1. diamond cubic Si (space group Fd-3m), interstitial Si, in its lowest form at each charge: DD-r²SCAN Ω_rel at q = 0 12.4 Å^3, lower bound over defect orientations of the formation energy change per unit tensile biaxial strain in the (001) plane, defect charge 0 -126 meV/%, max. slope of formation energy vs. (001) biaxial tensile strain across orientational variants of the defect, charge 0 -83 meV/%, lowest slope of formation energy vs. tensile strain among defect orientations, uniaxial stress along [110], charge 0 -122 meV/%, strain sensitivity of the defect formation energy under [110] uniaxial tensile stress, signed maximum over orientations (q = 0) 4 meV/%
2. α-aluminium oxide, Br substituting for O, global-minimum configuration found for each charge state: HSE06 (remark: not checked against measurements) relaxation volume at charge +1, Fermi level at the top of the valence band 16.3 Å^3, ΔV_rel (q = +1, E_F = E_C) 24.5 Å^3, formation energy shift per percent of tensile biaxial (001) strain, q = +1, at E_F = E_V -316 meV/%, dE_f/dε for uniaxial stress ∥ [100] (ε > 0 in tension, q = +1, E_F = E_VBM, min. over orientations) -132 meV/%, upper limit over orientations of the formation energy vs. tensile strain slope, uniaxial stress along [100], charge +1, Fermi energy at the valence band edge -100 meV/%